Simulation summary

At the HSE level, the neutral germanium vacancy (site 2 of 2) in SnGe3Se8 (C2, #5) (36-atom host supercell) shows a computed largest gap near E_F of 1.664 eV and a computed HOMO-LUMO gap of 1.664 eV.
According to r²SCAN, a neutral Cl vacancy in RbSnCl2I (P-1) (30-atom cell) has a computed largest gap near E_F of 1.367 eV and a computed HOMO-LUMO gap of 0.887 eV.